Computed values

Task: estimate the DFT (r2SCAN) result for a Zn atom (bonded to 3 O; to 4 O without the defect; 2.33 Å from the defect) at an O vacancy (charge +2; the missing O was bonded to 1 In, 1 Ga and 2 Zn; nearest metals Zn at 1.6 Å, In at 2.3 Å, Zn at 2.3 Å, Ga at 2.7 Å and In at 3.4 Å) in amorphous InGaZnO4 cooled from the melt at 270 K/ps (remark: not checked against measurements; a learned potential made the glass; without the cell's charged background, about 0.2 eV higher per unit of positive charge; with the core hole its sign may differ).
Answer: initial-state Zn 1s core-level binding energy shift relative to the Zn average in the defect-free film 0.84 eV and initial-state Zn 1s core-level binding energy shift relative to the same atom in the defect-free structure 0.51 eV